Stillinger-Weber (force field) gives wurtzite cadmium telluride a VRH shear modulus G of 19.94 GPa, a VRH-averaged elastic modulus E of 51.74 GPa, an elastic stiffness constant C11 of 70.55 GPa, an elastic stiffness constant C12 of 30.32 GPa, an elastic stiffness constant C13 of 26.96 GPa and an elastic stiffness constant C33 of 73.82 GPa. As measured, CdTe (F-43m) has a shear modulus of 13.9 GPa (polycrystal). As measured, CdTe (zincblende, F-43m) has a Young's modulus of 37 GPa. LDA gives rhombohedral AlCo4Fe2In (R-3m) (+3.6% (0001) biaxial strain, out-of-plane dimension fixed) (remark: doubtful) a DOS within ~0.2 eV of EF of 0.434 states/eV per atom and a spin polarization near the Fermi level of -3.85 %. r2SCAN+rVV10 predicts that monoclinic GeO4Sn3 (Cm) (at a pressure of 2 GPa) has an orientationally averaged effective hole mass (harmonic average) of 0.787 mₑ. HSE06@PBE gives rhombohedral CdGeMgO6Si (R3) (+2.25% (0001) biaxial strain, out-of-plane dimension fixed) a calculated band-gap energy of 4.04 eV. PET-OMat-S (machine-learned potential) predicts that trigonal N6Nb4VZr (P3m1) (at a pressure of 8 GPa) has a volume of 10.6 Å³/atom. PET-OMat-S+D3(BJ) (machine-learned potential) gives trigonal Hf2SSe3 (P3m1) an elastic stiffness constant C44 of 15.69 GPa and a Poisson's ratio (Voigt–Reuss–Hill average) of 0.216. PBE gives monoclinic BiCu2S4Sb (P21/m) (-1.2% [010] uniaxial strain) a cell parameter a of 6.216 angstrom, a lattice constant b of 3.848 angstrom, a length of lattice vector c of 14.58 angstrom, a density of 5.580 g/cm^3, an average nearest-neighbor distance of 2.369 angstrom and a distance from bismuth to the closest atom in its first coordination shell of 2.592 angstrom. r²SCAN gives cubic CoCuO8Rh4 (F-43m) (remark: doubtful) a DOS within ~0.4 eV of EF of 0.358 states/eV per atom and a spin polarization near the Fermi level of -47.19 %.